DFT results

compound  space group  functional  remark  formation energy [eV per atom]
Al3Cu3SeS5  #157  GGA-PBEsol  -  -0.67
LuAsS2  Cm  PET-MAD-S 1.6+D3(BJ) (machine-learned potential)  -  -1.49
GaAlLa2  #38  GGA-PBEsol  -  -0.46
Ca2Pd2Ru2SiGe3  C2  r²SCAN  -  -0.70
T2-Al2MgC2  -  GGA-PBEsol  -  -0.09
AuCs  #63  GGA-PBEsol  -  -0.22
Ta4NbV2  Cmmm  TPSS  doubtful: it includes the strain energy of another functional's geometry  0.03
PtK4P2S8  #2  GGA-PBEsol  -  -0.87
LuYO4  Cm  HSE  doubtful: it includes the strain energy of another functional's geometry  -3.06
CdRb2F6  #225  PET-MAD-S 1.6 (machine-learned potential)  -  -2.12
NbHf3N4  #47  MACE-MPA-0 (machine-learned potential)  -  -1.62
GaTl3O4Cl4  #42  HSE06+D3(BJ)  -  -0.95
Cu2YMgSi2  #164  SCAN  -  -0.50
Fe6SnGe  P4/mmm  r²SCAN  -  0.02
AgCs2Cl  #123  HSE  -  -0.95
ZnNiY2Si2  #25  AM05  -  -0.76
BaCd2AgSi  I4mm  WC  -  -0.33
HfTiMoZn  F-43m  PET-OMat-S (machine-learned potential)  -  -0.11
Cu2Sc2C  #166  HSE  doubtful: it includes the strain energy of another functional's geometry  -0.24
AlGa2SbAs2  #8  MS-PBEl  doubtful: it includes the strain energy of another functional's geometry  -0.32
Pd3CdMgSi  #160  r²SCAN  -  -0.59
PtFrCl6  #166  PET-MAD-S 1.6 (machine-learned potential)  -  -0.99
Pb3HfTi2O9  P4mm  MACE-MPA-0 (machine-learned potential)  -  -2.54
HgCuAgGeSe4  #82  PET-MAD-S 1.6+D3(BJ) (machine-learned potential)  -  -0.25
SbNbO4  #88  MS-B86bl  -  -1.88
ZnMgO2  #123  GGA-PBEsol  -  -2.11
Mg2AuRh  P4/mmm  GGA-PBEsol  -  -0.54
ZnAl2Se4  I-42m  PET-OMat-S+D3(BJ) (machine-learned potential)  -  -0.79
TlRuIrSc3  #139  r2SCAN+SOC  -  -0.78
Cu3Hg2S3Te2  #160  HSE  -  -0.09
PtPdCr6N2  #225  MACE-MPA-0 (machine-learned potential)  -  -0.30
BiCdSbTe  #160  r²SCAN  -  -0.16